Calculated properties

ordered Ga0.5Al0.5P0.25Sb0.5As0.25 (Pmm2) by GAM (remark: doubtful: the gap is so narrow that the bands may be inverted) -> m_e* 0.15 m_e
TiHf2Te9 (P-1) by rVV10 -> calculated density 7.243 g/cc, ⟨d_NN⟩ 2.908 Å, lattice parameter a 7.175 Å, b lattice parameter 9.842 Å, unit-cell parameter c 10.92 Å, mean interatomic distance between hafnium and its 8 nearest neighbouring atoms 3.033 Å
Ni5Pt2Fe3 (P2/m) by MACE-MPA-0 (machine-learned potential) -> isotropic shear modulus μ (Hill approximation) 77.81 GPa, E_Hill 206.1 GPa, Voigt-Reuss-Hill Poisson ratio ν_VRH 0.324, polycrystalline longitudinal elastic wave velocity v_l 5.122 km/s, polycrystalline transverse sound velocity 2.611 km/s, θ_D^el 376.5 K
Al4In3CdSc4Ag4 (Immm) by r²SCAN -> calculated density 6.326 g/cc, ⟨d_NN⟩ 2.988 Å, lattice parameter a 8.465 Å, b lattice parameter 8.503 Å, unit-cell parameter c 8.578 Å, mean interatomic distance between indium and its 12 nearest neighbouring atoms 3.015 Å
Ge23Se (P1), far pair by r²SCAN -> closest separation of the Se atom pair 3.886 Å
Ni (nickel), Ta_Ni center, 1 in 27 by DFT-LDA -> N(E) within ~0.4 eV of E_F 1.560 states/eV per atom, electron spin polarization in an energy window around E_F -42.42 %, total spin magnetic moment of the cell 11.16 Bohr magnetons, largest atomic spin magnetic moment 0.523 Bohr magnetons
Au4Ti (100) (I4/m), 12.9 Å film by GGA-PBEsol -> N(E) within ~0.2 eV of E_F 0.534 states/eV per atom
Ca2Pd6Ge3 (P-62m) by PET-OMAD-S (machine-learned potential) -> K_0 106 GPa